Calculated properties

HSE06 predicts that Ga3AlAs2Sb2 (space group P3m1) has a computed band gap of 0.25 eV.
LDA predicts that TiSn3S6Se2 (space group R-3m) has a computed band gap of 0.21 eV.